HSE06 run on β-Si3N4 (space group P63/m), Si–Hf complex (Si_N–Hf_Si), charge -2, spin 1/2, on the N site with 3 Si at a mean 1.74 Å, about C1 symmetry, nucleus: N with 3 Si at 1.70 to 1.81 Å, 4.16 Å from the atom with the most spin finished: smallest-magnitude principal value of the ¹⁴N hyperfine tensor = 18.2 MHz, ¹⁴N principal hyperfine coupling constant (middle by magnitude) = 18.3 MHz, ¹⁴N hyperfine A-tensor eigenvalue with the largest absolute value = 24.7 MHz, core contribution to A_iso(¹⁴N) = -1.75 MHz
HSE06 run on wurtzite GaN, In–Ca complex (In_Ga–Ca_Ga), charge 0, spin 1/2, about C1 symmetry, nucleus: N with 4 Ga at 1.92 to 1.96 Å, 2.88 Å from the atom with the most spin finished: smallest-magnitude principal value of the ¹⁴N hyperfine tensor = 0.66 MHz, ¹⁴N principal hyperfine coupling constant (middle by magnitude) = 0.67 MHz, ¹⁴N hyperfine A-tensor eigenvalue with the largest absolute value = 10.8 MHz, core contribution to A_iso(¹⁴N) = -3.33 MHz